Calculated properties

crystal  symmetry  case  theory  remark  result
dissociation of adsorbed Rh(CH2CHCH2)(CO)2 into adsorbed Rh(CH2CHCH)(CO)2 and H on O-precovered Rh(111) (7.9 O atoms per nm²)  -  1.01 nm² cell  harmonic transition-state theory on RPBE//rev-vdW-DF2  the barrier may be too high, as the path starts above the reactants' lowest state; the layer rearranges into a higher form than its reference, and a lower one may exist; the search may have missed a lower arrangement of the layer; may be too fast, as any rise to the separated fragments isn't counted  log10(reaction probability per collision from the gas) at 300 °C, site blocking by the layer ignored -20.4
reaction Al(EtCp)(CH3)* → Al(CH3)* + (EtCp)* on Al-terminated Ni2Al3(10-11)  -  -  harmonic transition-state theory on r2SCAN+rVV10//rev-vdW-DF2  the same calculation in rev-vdW-DF2 missed its lab check on barriers; an adsorbate's ring lies on the surface, and has nearly left its metal  log10 of the rate constant of the forward reaction in s⁻¹ at 200 °C 10.3; log10 of the rate constant of the forward reaction in s⁻¹ at 300 °C 10.7; log10 of the rate constant of the forward reaction in s⁻¹ at 400 °C 11.0
Dy2O3  Ia-3  interstitial Cr  r2SCAN  -  QTAIM charge of the Cr atom with the defect in the +5 charge state 2.02 e; QTAIM charge of the Cr atom with the defect in the +4 charge state 1.87 e; QTAIM charge of the Cr atom with the defect in the +3 charge state 1.70 e; QTAIM charge of the Cr atom with the defect in the +2 charge state 1.32 e; QTAIM charge of the Cr atom with the defect in the +1 charge state 0.96 e
β-Si3N4  -  complex of O on the N site and Al on the Si site, on the N site with 3 Si neighbours at a mean 1.73 Å, net spin 0 μB at charge 0 and 1 μB at charge -1  r2SCAN  one charge is never the lowest (negative U); from an extrapolated curve; such values missed their lab check  Franck–Condon relaxation energy in charge state -1 after a vertical transition from charge state 0 2.40 eV
diffusion of the pair of substitutional Si and a vacancy on Ti sites along the Σ5 (001) twist grain boundary in rock-salt TiN  -  -  PBEsol  not checked against measurements  barrier height for diffusive migration along [310] 2.10 eV; barrier height for diffusive migration along [-130] 2.10 eV; excess migration barrier over bulk for the easiest direction -1.87 eV; migration barrier in the easiest direction minus the bulk's, plus the segregation energy -3.95 eV
Mo((CH3)3CN)2(N(CH3)2)2* → Mo((CH3)3CN)2(N(CH3)2)* + N(CH3)2* step on Mo(321) with a preadsorbed CH3 layer of 5.4 nm⁻²  -  1.67 nm² cell  r2SCAN+rVV10//rev-vdW-DF2  the same calculation in rev-vdW-DF2 missed its lab check on clean surfaces' barriers; the layer rearranges into a higher form than its reference, and a lower one may exist; an adsorbed state may be short-lived; the barrier may be far too high, as the path may not begin at the reactant's lowest pose; the saddle has no imaginary mode on a rigid slab; the search may have missed a lower arrangement of the layer  activation barrier relative to the adsorbed reactant 0.75 eV
amorphous In-Zn-O with In:Zn = 2:1  -  O atom (neighbours In at 2.11 Å (which has 5 O), In at 2.17 Å (6 O), In at 2.26 Å (5 O), Zn at 2.27 Å (5 O)), defect-free, quenched sample 5  r2SCAN  not checked against measurements; a learned potential made the glass  initial-state chemical shift of the O 1s binding energy from its mean in the defect-free film -0.12 eV
zincblende GaAs  -  Mo in an interstitial position, net spin 2 μB at charge +2 and 1 μB at charge +1  r2SCAN + one-dimensional multiphonon theory with HSE06 coupling  from an extrapolated curve; such values missed their lab check badly, and real capture can be far faster  σ_p (direct multiphonon, 300 K, q = +1) 2.3e-15 cm²